{"formula": "orthorhombic Sn2CSiO8", "sg": "Cmmm", "xc": "GGA-PBEsol", "E_f [eV atom⁻¹]": -1.4}
{"formula": "LiOsCa2O6", "sg": "Fm-3m", "case": "at 6 GPa", "xc": "r2SCAN+SOC", "density of states N(E) averaged over approximately EF ± 0.2 eV [states/eV per atom]": 0.409}